- Sb2TeSe2 [P-3m1], temperature: 600, bands: hse06, carriers: holes, doping: 19: strained cells' levels (r²SCAN, without spin-orbit coupling) holes' deformation potential 5.4 eV
- DyHfN2I [P3m1]: DFT (r2SCAN) (remark: 4f moments left out) magnetic moment 0.00 μB/atom
- YSc7O7 [F-43m]: DFT (r2SCAN) volume 12.2 Å³/atom
- ZrSnO4 [Pmn21]: DFT (r2SCAN) magnetic moment 0.00 μB/atom
- Ir8ZnAl7 [Pm-3m], spin-orbit: if heavy: Ziman's formula (on r²SCAN's electron-phonon coupling, with PBEsol's spin-orbit correction) rise of the phonon-limited resistivity with temperature at 300 K in r2SCAN, with any correction for spin-orbit coupling 0.397 % per K
- CaNi2O4(12-2) [P21/m]: DFT (r2SCAN) ionization potential 4.36 eV
- Zn2Ga3N4 [Pbam]: DFT (r2SCAN) formation energy -0.37 eV/atom
- WBO3 [P63/m]: r²SCAN+U shear modulus 32 GPa, Young's modulus 82 GPa
- ordered Hf0.5Zr0.5O2 [I-4m2]: hybrid DFT (HSE06) calculated band gap 5.71 eV
- GdMn2O5 [Pbam]: DFT (r2SCAN) formation energy -2.70 eV/atom
- ordered Ga0.25Al0.75N [P-43m]: DFT (r2SCAN) formation energy -1.37 eV/atom
- MgHgZnP2 [I41/acd]: DFT (r2SCAN) formation energy -0.28 eV/atom